First-principles data

- pristine Ru(0001), tricarbonyl(trimethylenemethane)ruthenium adsorbed on a full inhibitor layer of butylphosphonic acid (bound by BuPO3H2 → PC4H10O3* + ½ H2; 5.7 per nm²), 1.57 nm² of surface per supercell: transition-state theory on r2SCAN+rVV10 (remark: not checked against measurements; the reference layer relaxed to a lower form; with estimated vibrations) log10 of the rate constant of molecular desorption in s⁻¹ (150 °C) 12.8
- CH3CH2CH2 adsorbed on Si-terminated IrSi(011) (axes b < a < c): optB88-vdW//rev-vdW-DF2 (remark: the same calculation in rev-vdW-DF2 missed its lab check) formation energy (against CH4(g) and H2(g)) 0.88 eV
- InGaZnO4 (indium gallium zinc oxide) [No. 10], native O interstitial (O(i)), Ga and Zn ordered in rows, charge +1, spin 1/2, about Cs symmetry, nucleus: O with 1 O at 1.31 Å and 2 In at 2.27 Å, part of the defect, 1.31 Å from the atom with the most spin: DFT-HSE06 (remark: the state is in doubt) net p spin on the atom (in its PAW sphere) 0.358 electrons
- Ir(CH2CHCH2)3(a) → Ir(CH2CHCH2)2(a) + CH2CHCH2(a) on the iridium (111) surface: optB88-vdW//rev-vdW-DF2 (remark: this method puts whole depositions too far uphill) reaction energy (each species adsorbed separately) -3.04 eV
- heavily In-doped ZnO (P6₃mc) at a doping level of 5.9×10²⁰ cm⁻³ (1.39% of Zn replaced), periodically doped with neutral impurities, r2SCAN cell parameters from before doping, excluding SOC: LAK on r2SCAN geometries (remark: not checked against measurements) Fermi level above the conduction band edge (undoped host with as many electrons in jellium) 0.836 eV
- amorphous SiO2 with 4.1 OH per nm², reaction [C2H3O2]* + Ru(acac)3 → acac* + [C2H3O2]Ru(acac)2 (Ru(acac)3 = tris(acetylacetonato)ruthenium) at a full inhibitor layer of acetic acid (bound by AcOH + OH* → C2H3O2* + H2O; 3.4 per nm²), less one molecule per cell,, 1.45 nm² cell, gas at 10 Pa: transition-state theory on rev-vdW-DF2//r2SCAN+rVV10 (remark: not checked against measurements; crowded by its periodic images; one patch of a glass that a learned potential made; the slab has a lower form; with estimated vibrations) log10 of the rate constant of the reaction from the adsorbed state in s⁻¹ (250 °C) -11.4
- the aqueous cleavage of the Si-Cl bond of SiH(SiH3)2-Cl (a cluster model of silicon after a halogen's etch) by acid hydrolysis with H3O⁺, 3 further explicit waters, etchant at 1 mol/L, direct path with no adduct: r2SCAN-D4/SMD//B3LYP-D4 (remark: this method missed its lab check; the change with temperature is unreliable; probably too high, as the hydronium must stay beside the bond) log10 of the Eyring rate per bond in s⁻¹ (80 °C, 1 mol/L of etchant) -4.4, log10 of the Eyring rate per bond in s⁻¹ (160 °C, 1 mol/L of etchant) -3.0
- one Cu atom on free-standing monolayer 1H-MoS2 with three empty S columns about one ring, where it lands, in a periodic sheet of 75 atoms: r2SCAN+rVV10 highest filled level relative to the vacuum (on the atom's side) -5.62 eV, lowest empty level relative to the vacuum (on the atom's side) -5.25 eV
- the gas-phase dissociative ionization e⁻ + ZrCpCl → ZrCl⁺ + Cp + 2 e⁻: CCSD(T)//ωB97X-D3(BJ) (remark: not checked against measurements) thermochemical threshold energy at 0 K 11.69 eV
- reaction SiH3N(CH3)2* → N(CH3)2* + SiH3* on Si/Ti-terminated C54-TiSi2(131) (axes a < b < c): rev-vdW-DF2 N-Si distance in the transition state (breaking bond) 2.18 Å, magnitude of the transition state's imaginary frequency (rigid slab) 94 cm-1, net Bader charge on the adsorbate in the transition state -0.57 e, zero-point correction to the forward barrier -0.01 eV
- 2H-aluminium nitride, H–H complex (H(i)–H(i)), charge 0, C3v symmetry, atom: the other of the defect's two H, with 1 H and 3 Al as neighbours: DFT-r2SCAN single-atom (Einstein) wavenumber (stiffest axis, with all other atoms held) 3066 cm-1, single-atom (Einstein) wavenumber (middle axis, with all other atoms held) 1255 cm-1, single-atom (Einstein) wavenumber (softest axis, with all other atoms held) 1251 cm-1
- gaseous AlH(NH2)2, name: diamidohydridoaluminium: CCSD(T)//ωB97X-D3(BJ) (remark: not checked against measurements) adiabatic ionization energy 9.25 eV
- interface of SiO2 on Si0.5Ge0.5(001) (strained to match Si) with a nearby Si dangling bond whose three back bonds go to Ge, O and Si, 0.7 Å into the Si0.5Ge0.5 from interface 2, total charge 0, reaction: Si• + H2 → Si-H + H: DFT-HSE06 (remark: one path at one site in one model; the released atom ends up bonded, not free; this method missed its lab check) energy of the initial state relative to the neutral dangling bond alone and H2 in the gas 0.59 eV, energy of the transition state relative to the neutral dangling bond alone and H2 in the gas 1.04 eV, energy of the final state relative to the neutral dangling bond alone and H2 in the gas 0.44 eV, reaction energy from separated reactants to separated products 1.21 eV
- one fluorine atom incorporated on the titanium sublattice of Ti5Si3 at 0.2 Å below the Si/Ti-terminated (0001) face, fluorine relaxes away from the ideal site: r2SCAN+rVV10 on rescaled rev-vdW-DF2 geometries (remark: the same calculation in rev-vdW-DF2 missed its lab check on pure metals; the slab may have a lower magnetic state) substitution energy (F taken from gaseous HF minus ½ H2, Ti returned to solid Ti) -0.61 eV, segregation energy (from the like site 5.1 Å deep, negative if this site is favored) -2.10 eV
- a-In-Zn-O (cation ratio In:Zn = 1:1), O atom (bonded to 2 In and 1 Zn; 3.76 Å from the defect) at an O vacancy holding two H (charge +2; as one H on metal and a hydroxyl; the missing O was bonded to 4 In; nearest metals In at 1.9 Å, In at 2.2 Å, In at 2.3 Å, In at 2.3 Å and Zn at 3.5 Å): DFT-r2SCAN (remark: not checked against measurements; a learned potential made the glass; without the cell's charged background, about 0.2 eV higher per unit of positive charge; with the core hole its sign may differ) initial-state O 1s binding-energy shift (relative to its element's mean in the defect-free film) 0.08 eV, initial-state O 1s binding-energy shift (relative to the same atom without the defect) 0.03 eV
- amorphous In-Zn oxide (In:Zn = 1:5), In atom (bonded to 5 O; 3.21 Å from the defect) at interstitial H (charge -1; as a hydroxyl; nearest metals Zn at 2.3 Å, Zn at 2.3 Å, Zn at 2.6 Å, Zn at 2.7 Å and Zn at 2.9 Å): DFT-r2SCAN (remark: such values missed their lab check, which had only other elements; a learned potential made the glass; it may ionize in a larger cell; metals trap two of the electrons, and in HSE06 such forms are almost never as stable as charge +1; the sign means little, as η is near 1) quadrupole coupling C_Q of ¹¹⁵In -125 MHz, field-gradient asymmetry η 0.99